{"formula": "beta-silylpotassium", "sg": "#62", "case": "gallium at the silicon position (Ga_Si), on 1 of 8 sublattice sites", "xc": "HSE06", "unit-cell parameter a [Å]": 8.908, "b [Å]": 5.408, "unit-cell parameter c [Å]": 6.890, "mean dopant-site bond length (CN = 3) [Å]": 1.606, "ΔV_atom/V_atom [%]": 1.151}